{"compound": "MoPI", "space_group": "P63mc", "system": "sheet, 2 layers", "method": "PBE+D3(BJ)", "remark": "doubtful", "workfunction [eV]": 5.18}
{"compound": "GaAl2P3", "space_group": "Imm2", "system": "(100) surface, 7.7 Å thin film", "method": "r2SCAN", "ionisation energy [eV]": 5.93}
{"compound": "Ga4N2PAs", "space_group": "P3m1", "system": "substitutional cadmium on the gallium site (CdGa) (next to 4 N), 6.25% Cd-doped", "method": "PBE", "remark": "doubtful", "D(E) averaged from about 0.4 eV below to about 0.4 eV above EF [states/eV per atom]": 0.081}
{"compound": "ordered Hg0.5Zn0.5Te", "space_group": "R3m", "system": "neutral vacant zinc site (VZn), relative to the pure elements, supercell of 28 atoms", "method": "PBEsol", "formation energy [eV]": 1.82}
{"compound": "W2MoSi6", "space_group": "C222", "system": "(001) surface, 13.3 Å thin film", "method": "r2SCAN+rVV10", "remark": "doubtful: it includes the strain energy of another functional's geometry", "surface energy σ [J/m2]": 2.38}
{"compound": "wurtzite indium nitride", "system": "(11-20) surface, 7.1 Å thin film", "method": "PBEsol", "electron affinity χ [eV]": 4.88, "measured": "InN (P63mc): electron affinity = 5.8 eV (approximate)"}
{"compound": "SnSi2CGe2", "space_group": "I-4m2", "system": "(100) surface, 7.3 Å thin film", "method": "WC", "workfunction [eV]": 4.73}
{"compound": "Cu3Se2", "space_group": "P-421m", "system": "(100) surface, 12.5 Å film", "method": "r2SCAN", "theoretical energy gap [eV]": 0.00}
{"compound": "HfSnO4", "space_group": "C2/m", "system": "(100) surface, 10.5 Å thin film", "method": "HSE06@PBE", "theoretical lowest direct bandgap [eV]": 3.497}
{"compound": "ordered In0.4Al0.6P0.8As0.2", "space_group": "R3m", "system": "(11-20) surface, 6.0 Å thin film", "method": "PET-OMat-S+D3(BJ) (machine-learned potential)", "surface energy σ [J/m2]": 0.96}
{"compound": "Zr4Co7Ge6", "space_group": "Im-3m", "system": "substitutional titanium on the zirconium site (TiZr), substitution level 1/8", "method": "PET-OMat-S (machine-learned potential)", "substitution energy [eV]": 0.51}
{"compound": "SrLa3Si8", "space_group": "C222", "method": "MACE-MPA-0 (machine-learned potential)", "formation energy [eV atom⁻¹]": -0.59}